Simulation summary

We ran RPBE on the N-terminated rock-salt TiN(111) / Al-terminated θ-CuAl2(110) junction (from bottom to top, interface supercell of 19:7 surface cells, strain no more than 1.4%, close-packed rows 10° off those of the crystal before) (remark: the same calculation in r2SCAN missed its lab check; an idealized interface; a layer is distorted or partly rebuilt; a lower structure may exist) and found that its work of adhesion between TiN (bottom) and CuAl₂ (top) is 1.97 J m-2.
We ran PBEsol on the B20 CoSi(001) / 4 atomic planes of hcp Ru(0001) / B20 CoSi(001) junction (listed from the bottom up, matched at 5:15:5 surface cells, strained by up to 1.7%, each crystal's close-packed rows turned from the last one's by 3° then 3°) (remark: the same calculation in r2SCAN missed its lab check; an idealized interface) and found that its adhesion work at the Ru/top CoSi interface is 4.03 J m-2.
We ran PBEsol on the Cu(001)/Rh(001) interface between fcc Cu and fcc Rh (listed from the bottom up, coherent, strained by up to 3.1%, close-packed rows parallel) (remark: the same calculation in r2SCAN missed its lab check; an idealized interface) and found that its Cu/Rh work of adhesion, Cu lower and Rh upper is 4.47 J m-2.
When the Si-terminated fluorite NiSi2(111) / C11b WSi2(110) junction (stack given from the bottom up, 4/3 in-plane cell matching, maximum strain 1.6%, parallel close-packed rows) is calculated with r²SCAN (remark: this method missed its lab check; an idealized interface), the work of adhesion between NiSi₂ (bottom) and WSi₂ (top) is 2.16 J m-2.
We ran r²SCAN on the N-terminated rock-salt TiN(111) / CsCl-type RuAl(110) junction (from bottom to top, interface supercell of 10:6 surface cells, strain no more than 1.2%, close-packed rows 19° off those of the crystal before) (remark: this method missed its lab check; an idealized interface; it has moments that may be an artifact) and found that its work of adhesion between TiN (bottom) and RuAl (top) is 2.76 J m-2.
When the coincidence interface of Mo(110) with β-Si3N4(0001) (near-coincidence 15:2 cell, rotated through 19.5°, Si₃N₄ layer under 3.6% and 1.5% in-plane strain) is calculated with PBEsol (remark: the same calculation in r2SCAN missed its lab check; an idealized interface; the partner is strained, as a thick film wouldn't be; a lower structure may exist), the work of adhesion (W_adh) is 3.40 J m-2 and the work of separation for a clean split at the interface, with no atoms transferred between the faces is 3.54 J m-2.
When the coincidence interface of Mo(110) with Ti-terminated TiN(111) (matched at 14:13 surface cells, rotated by 0.8°, TiN strained by 0.2% and -2.7%) is calculated with RPBE (remark: the same calculation in r2SCAN missed its lab check; an idealized interface), the work of adhesion (W_adh) is 4.44 J m-2.
We ran r²SCAN on the Si-terminated fluorite CoSi2(111) / C11b WSi2(110) junction (stack given from the bottom up, 4/3 in-plane cell matching, maximum strain 2.3%, parallel close-packed rows) (remark: this method missed its lab check; an idealized interface) and found that its work of adhesion between CoSi₂ (bottom) and WSi₂ (top) is 2.45 J m-2.
When the hcp Ru(0001) / Ru₂Al₃(110) (Os₂Al₃ type) junction (from bottom to top, interface supercell of 15:3 surface cells, strain no more than 1.8%, close-packed rows 25° off those of the crystal before) is calculated with RPBE (remark: the same calculation in r2SCAN missed its lab check; an idealized interface), the work of adhesion of Ru₂Al₃ on Ru is 3.40 J m-2.
We ran rev-vdW-DF2 on the C11b MoSi2(110) / one sheet of h-BN / C11b MoSi2(110) junction (listed from the bottom up, matched at 1:3:1 surface cells, strained by up to 2.2%, close-packed rows parallel, taking the sheet's zigzag rows) (remark: the same calculation in r2SCAN missed its lab check; an idealized interface) and found that its work of adhesion (between the h-BN and the upper MoSi2) is 0.79 J/m².
We ran PBEsol on the coincidence interface of Ir(111) with Ti-terminated TiN(111) (matched at 16:13 surface cells, rotated by 13.9°, TiN strained by 0.8% and 0.8%) (remark: the same calculation in r2SCAN missed its lab check; an idealized interface) and found that its work of adhesion (W_adh) is 5.89 J m-2.
When Ir(111) under a methylated silica monolayer that faces it with 2 methyl groups and 2 hydroxyl groups per Si8O12 cell (a model of a low-k dielectric) is calculated with r2SCAN+rVV10 (remark: not checked against measurements; an idealized interface), the work of adhesion (W_adh) is 0.302 J m-2.
We ran RPBE on the coincidence interface of Al3Sc(111) with N-terminated WC-type TaN(0001) (matched at 1:4 surface cells, rotated by 0°, TaN strained by -1.6% and -1.6%) (remark: the same calculation in r2SCAN missed its lab check; an idealized interface; the parted face is only metastable) and found that its work of adhesion (W_adh) is 4.21 J m-2.
We ran r²SCAN on the fcc Cu(111) / Sc-terminated CrB-type ScSi(010) junction (listed from the bottom up, matched at 16:6 surface cells, strained by up to 0.9%, each crystal's close-packed rows turned from the last one's by 5°) (remark: this method missed its lab check; an idealized interface) and found that its work of adhesion of ScSi on Cu is 1.97 J m-2.
When the fcc Rh(111) / one sheet of graphene / fcc Rh(111) junction (listed from the bottom up, matched at 13:16:13 surface cells, strained by up to 0.8%, each crystal's close-packed rows turned from the last one's by 14° then 14°, the two leads aligned, taking the sheet's zigzag rows) is calculated with r2SCAN+rVV10 (remark: the same calculation in r2SCAN missed its lab check; an idealized interface; a layer is distorted or partly rebuilt; it has moments that may be an artifact), the work of adhesion (between the graphene and the upper Rh) is 1.41 J/m².
When the CsCl-type RuAl(110) / one sheet of h-BN / CsCl-type RuAl(110) junction (stacking order bottom→top, 5:12:5 surface-cell matching, strains up to 1.4%, each layer's close-packed direction rotated by 5°, then 5°, relative to the one beneath, sheet aligned by its zigzag rows) is calculated with rev-vdW-DF2 (remark: the same calculation in r2SCAN missed its lab check; an idealized interface; a layer is distorted or partly rebuilt), the work of adhesion (between the h-BN and the upper RuAl) is 0.78 J/m².